Simulation summary

Q: What does r2SCAN give for VFeSb (F-43m) (on the lattice of NbFeSb)?
A: The lowest q = 0 optical phonon frequency ν$_{opt}$ (minus sign if imaginary) is 183.0 cm⁻¹.

Task: estimate the PET-MAD-S 1.6+D3(BJ) (machine-learned potential) result for NaSbF$_4$ (R-3m, #166).
Answer: lowest q = 0 optical phonon frequency ν$_{opt}$ (minus sign if imaginary) -130.2 cm⁻¹

Q: What does RPBE give for MnCoTe$_2$ (P-3m1, #164)?
A: The lowest q = 0 optical phonon frequency ν$_{opt}$ (minus sign if imaginary) is 87.34 cm⁻¹.

Q: What does WC give for ZrCoP (F-43m)?
A: The lowest q = 0 optical phonon frequency ν$_{opt}$ (minus sign if imaginary) is 266.8 cm⁻¹.

Task: estimate the PBE+D3(BJ) result for AgO$_4$I (I-42m, #121) (+1% biaxial strain in the (001) plane).
Answer: lowest q = 0 optical phonon frequency ν$_{opt}$ (minus sign if imaginary) 77.92 cm⁻¹

Task: estimate the PBE result for SnCdSeTe (Pmm2, #25).
Answer: lowest q = 0 optical phonon frequency ν$_{opt}$ (minus sign if imaginary) 27.76 cm⁻¹

Task: estimate the Stillinger-Weber (force field) result for ordered HgS$_{0.4}$Se$_{0.6}$ (I-4m2, #119).
Answer: lowest q = 0 optical phonon frequency ν$_{opt}$ (minus sign if imaginary) 37.10 cm⁻¹

Q: What does PBEsol give for collapsed tetragonal CaFe$_2$As$_2$ (-2.4% biaxial strain in the (110) plane)?
A: The lowest q = 0 optical phonon frequency ν$_{opt}$ (minus sign if imaginary) is 159.2 cm⁻¹.

Task: estimate the PBEsol result for Ge3As4 (P31c).
Answer: lowest q = 0 optical phonon frequency ν$_{opt}$ (minus sign if imaginary) -53.58 cm⁻¹

Q: What does r2SCAN+rVV10 give for WMoS2Se2 (P3m1) (+2% biaxial strain in the (0001) plane, other dimensions held)?
A: The lowest q = 0 optical phonon frequency ν$_{opt}$ (minus sign if imaginary) is 14.78 cm⁻¹.

Q: What does r2SCAN give for K$_3$NbO$_8$ (I-42m, #121)?
A: The lowest q = 0 optical phonon frequency ν$_{opt}$ (minus sign if imaginary) is 43.89 cm⁻¹, the orientationally averaged electronic relative permittivity ε$_r$,∞ is 2.664, the mean long-wavelength refractive index is 1.632 and the n$_e$ − n$_o$ is 0.005.

Task: estimate the MACE-MPA-0 (machine-learned potential) result for BaMnS$_3$ (P6$_3$/mmc, #194).
Answer: lowest q = 0 optical phonon frequency ν$_{opt}$ (minus sign if imaginary) 45.09 cm⁻¹

Task: estimate the MACE-MPA-0 (machine-learned potential) result for AgNi$_2$Sn (F-43m, #216).
Answer: lowest q = 0 optical phonon frequency ν$_{opt}$ (minus sign if imaginary) 106.0 cm⁻¹

Q: What does PET-OMAD-S (machine-learned potential) give for TaW (Cmmm, #65) (-3% uniaxial strain along [100])?
A: The lowest q = 0 optical phonon frequency ν$_{opt}$ (minus sign if imaginary) is 127.8 cm⁻¹.

Task: estimate the LDA result for GeBiSbTe4 (I-4m2).
Answer: lowest q = 0 optical phonon frequency ν$_{opt}$ (minus sign if imaginary) -89.49 cm⁻¹

Task: estimate the PET-OMat-S (machine-learned potential) result for TlGeI$_3$ (Pm-3m, #221).
Answer: lowest q = 0 optical phonon frequency ν$_{opt}$ (minus sign if imaginary) -86.22 cm⁻¹

Task: estimate the PBEsol result for InGaSb2 (P3m1) (+1% biaxial strain in the (0001) plane).
Answer: lowest q = 0 optical phonon frequency ν$_{opt}$ (minus sign if imaginary) 31.01 cm⁻¹

Q: What does PBEsol give for CsCl-type RuAl (-1.5% biaxial strain in the (001) plane)?
A: The lowest q = 0 optical phonon frequency ν$_{opt}$ (minus sign if imaginary) is 330.0 cm⁻¹.

Task: estimate the MACE-MPA-0 (machine-learned potential) result for ZrPt$_6$Si$_6$ (P6/mmm, #191).
Answer: lowest q = 0 optical phonon frequency ν$_{opt}$ (minus sign if imaginary) -134.6 cm⁻¹

Q: What does SCAN give for TaAl (P4/mmm)?
A: The lowest q = 0 optical phonon frequency ν$_{opt}$ (minus sign if imaginary) is 215.2 cm⁻¹.

Task: estimate the r2SCAN result for Hf3TiO8 (P-43m).
Answer: lowest q = 0 optical phonon frequency ν$_{opt}$ (minus sign if imaginary) 101.1 cm⁻¹, orientationally averaged electronic relative permittivity ε$_r$,∞ 5.072, mean long-wavelength refractive index 2.252 and n$_e$ − n$_o$ 0.000

Task: estimate the r2SCAN result for epsilon-TiH$_2$.
Answer: lowest q = 0 optical phonon frequency ν$_{opt}$ (minus sign if imaginary) 1081 cm⁻¹

Task: estimate the PET-OMAD-S (machine-learned potential) result for fluorite MgF$_2$ (Fm-3m, #225) (-2% uniaxial strain along [110]).
Answer: lowest q = 0 optical phonon frequency ν$_{opt}$ (minus sign if imaginary) 223.0 cm⁻¹

Q: What does PBE give for NiAgCuAl (F-43m, #216)?
A: The lowest q = 0 optical phonon frequency ν$_{opt}$ (minus sign if imaginary) is 170.2 cm⁻¹.